DFT results

We ran DFT-PBEsol on tetragonal MoNi<sub>2</sub> [I4/mmm] and found that its volume is 12.0 Å³ per atom.

We ran DFT-r2SCAN on a neutral aluminum monovacancy (site 4 of 5) in monoclinic InAl<sub>7</sub>N<sub>8</sub> [Cm] (32-atom cell, from the pure elements) and found that its formation energy is 9.28 eV.

We ran DFT-PBEsol on a neutral germanium-on-copper antisite in tetragonal CaCoCuGe<sub>2</sub> [I-4m2] (25-atom cell) (remark: doubtful) and found that its net spin moment of the cell is 1.3 μB.

When a neutral copper monovacancy in rhombohedral FeCuBi<sub>2</sub>O<sub>6</sub> [R3] (40-atom cell) is calculated with DFT-r2SCAN (remark: not the ground state; doubtful), the mean outward shift of the defect site's first shell of neighbours is 0.146 Å and the largest shift of a host atom is 0.188 Å.

When a neutral gold-on-palladium antisite in rhombohedral Ca<sub>2</sub>Pd<sub>3</sub>Au [R-3m] (24-atom cell) is calculated with DFT-r2SCAN, the mean outward shift of the defect site's first shell of neighbours is 0.017 Å and the largest shift of a host atom is 0.033 Å.

When the (111) surface of Ba2OsH6 [Fm-3m] (13.8 Å film) is calculated with DFT-PBEsol, the surface energy is 0.42 J/m².

We ran DFT-HSE06 on tetragonal Rb<sub>4</sub>KF<sub>5</sub> [I4/m] and found that its volume is 22.3 Å³ per atom.

When UB2 [P6/mmm] is calculated with HSE12s, the density of states within about 0.4 eV of the Fermi level is 0.556 states/eV per atom.

We ran DFT-PBEsol on rhombohedral LaY<sub>2</sub>AlO<sub>6</sub> [R3] and found that its mean electron effective mass is 0.76 electron masses.

When a (0 0 1) slab of monoclinic LaAs<sub>2</sub> (lanthanum diarsenide) [P2<sub>1</sub>/c] (10.2 Å film) is calculated with PET-MAD-S 1.6 (machine-learned potential), the surface energy is 0.99 J/m².

When Ge substituting for Sn in Cs2ZnSnTe4 [I-42m] (1 in 4) is calculated with DFT (LDA) (remark: doubtful: it includes the strain energy of another functional's geometry), the substitution energy is 0.41 eV.

We ran DFT-HSE06 on a niobium dopant on a tantalum site in tetragonal Ta<sub>2</sub>Pd<sub>9</sub>Te [P4/mmm] (1 in 4) and found that its density of states within about 0.4 eV of the Fermi level is 0.297 states/eV per atom.

When a neutral Ga vacancy (site 3 of 3) in InGa2As3 [Pmm2] (24-atom cell, from the pure elements) is calculated with DFT-r2SCAN (remark: doubtful), the formation energy is 3.48 eV.

We ran HISS on a neutral rhodium-on-lanthanum antisite in rhombohedral La<sub>2</sub>Rh<sub>3</sub>Au [R-3m] (24-atom cell) and found that its density of states within about 0.4 eV of the Fermi level is 0.489 states/eV per atom.

When monoclinic La<sub>3</sub>GeSe<sub>2</sub> [C2/m] is calculated with DFT-r2SCAN, the density of states within about 0.4 eV of the Fermi level is 0.352 states/eV per atom.

We ran DFT-HSE06 on monoclinic LaY<sub>4</sub>LuO<sub>9</sub> [Cm] and found that its calculated widest gap near the Fermi level is 5.415 eV and its calculated gap between filled and empty levels is 5.415 eV.

When a neutral La-on-Pd antisite in La2PdCu3Al4 [P-4m2] (40-atom cell) is calculated with DFT-r2SCAN, the mean outward shift of the defect site's first shell of neighbours is 0.416 Å and the largest shift of a host atom is 0.423 Å.

When monoclinic Sc<sub>2</sub>TeSeCl<sub>2</sub> [C2/c] is calculated with r2SCAN+D3(BJ) (remark: doubtful), the hole mass (harmonic mean over directions) is 0.472 m_e.

We ran DFT-PBEsol on a germanium dopant on an antimony site (7-fold site) in triclinic BaSbH [P1] (1 in 12) and found that its lattice constant a is 5.355 Å, its lattice constant b is 5.419 Å, its lattice constant c is 6.512 Å, its mean distance from the doped site to its nearest neighbour is 2.742 Å and its change in volume per atom is -1.054 %.

We ran DFT-PBEsol on a neutral tungsten-on-nickel antisite in tetragonal WCo<sub>2</sub>Ni [P4/mmm] (32-atom cell, from the pure elements) and found that its formation energy is 1.20 eV.

We ran DFT (LDA) on the (100) surface of SrPtAs [I41md] (12.8 Å film) and found that its work function is 2.98 eV.

When a (1 0 1) slab of tetragonal VMo<sub>4</sub>Si<sub>3</sub> [I4/mcm] (10.7 Å film) is calculated with DFT-PBEsol, the work function is 4.44 eV.

When orthorhombic In<sub>4</sub>AlAs<sub>2</sub>Sb<sub>3</sub> [Imm2] is calculated with PET-MAD-S 1.6 (machine-learned potential), the elastic Debye temperature is 225.6 K.

We ran DFT-HSE06 on a (11-20) slab of trigonal BaMgBiH [P3m1] (4.8 Å film) and found that its electron affinity is 2.45 eV.

We ran DFT-r2SCAN on a (0 1 0) slab of orthorhombic MnPt<sub>3</sub>Cu [Cmcm] (9.2 Å film) (remark: not the ground state) and found that its mean distance to the nearest neighbour is 2.644 Å, its distance between the film's outermost nuclei is 7.252 Å and its shortest distance between two atoms is 2.630 Å.

We ran DFT-HSE06 on a (11-20) slab of hexagonal Ti<sub>4</sub>SnBiN<sub>2</sub> [P-6m2] (4.8 Å film) (remark: doubtful: it includes the strain energy of another functional's geometry) and found that its surface energy is 1.34 J/m².

We ran DFT (LDA) on a vanadium dopant on a cobalt site in C15 NbCo<sub>2</sub> (1 in 16) (remark: doubtful: the average over energy may be far from the value at the Fermi level itself, and can even change the other way) and found that its density of states within about 0.4 eV of the Fermi level is 1.369 states/eV per atom.

When a film with its surfaces parallel to the (110) planes of V<sub>4</sub>WRu (about 8 Å thick, with Os for the outermost Ru) is calculated with DFT-r2SCAN, the density of states within about 0.2 eV of the Fermi level is 0.875 states/eV per atom.

When a (1 0 0) slab of tetragonal Au<sub>3</sub>InSb<sub>2</sub> [I4/mmm] (4.0 Å film) is calculated with DFT-r2SCAN, the surface energy is 0.45 J/m².

We ran DFT-r2SCAN on a film with its surfaces parallel to the (110) planes of Pt<sub>3</sub>Ag<sub>7</sub> (about 9 Å thick ({111} on the underlying cubic axes)) and found that its density of states within about 0.2 eV of the Fermi level is 0.455 states/eV per atom.

When triclinic ZnCuMo<sub>2</sub>O<sub>8</sub> [P-1] is calculated with DFT-PBEsol (remark: doubtful), the lattice constant b is 6.007 Å and the lattice constant c is 6.096 Å.

When a neutral selenium monovacancy (site 1 of 3) in monoclinic Cd<sub>4</sub>Zn<sub>2</sub>S<sub>3</sub>Se<sub>3</sub> [Cm] (36-atom cell) is calculated with DD-r2SCANH, the calculated widest gap near the Fermi level is 2.767 eV and the calculated gap between filled and empty levels is 2.767 eV.